Simulation summary

crystal; space group; experiment; theory; result
CuIn5S4Se4; P-42m; CuIn5S4Se4 (phase not stated): band gap 1.3 eV (film, spray-pyrolysed); HSE; computed VBM–CBM gap 1.36 eV
mercury indium telluride Hg3In2Te6; C2; -; the study of doping limits (r²SCAN+rVV10, against HSE06's band edges); "n-type doping limit (E_CBM − EF) 0.13 eV; p-type doping limit above the VBM 0.34 eV"
O6Sb2W; P-1; -; r²SCAN; ΔEf -1.83 eV atom⁻¹
lead selenide Pb2Se5; P1; -; HSE; "Nv*K* for holes (HSE06) 1.4; HSE06 hole effective mass along the lightest direction 0.30 m_0; largest principal hole effective mass (HSE06) 2.01 m_0; minimum vertical separation between the two highest valence bands near the VBM (HSE06) 0.42 eV; assured Nv*K* for holes (HSE06) 1.4; assured HSE06 hole DOS effective mass 0.59 m_0"